Simulation summary

crystal & space group & theory & maximum magnetic moment on an individual atom [μB] & J$_s$ [T] & magnetic energy difference ΔE = E$_{other}$ − E$_{FM}$ (lowest-energy other order) [meV per magnetic atom] \\
\hline
CoLiGeF$_8$ & P$\bar{1}$ & r²SCAN+U & 3.02 & 0.00 & -1.1 \\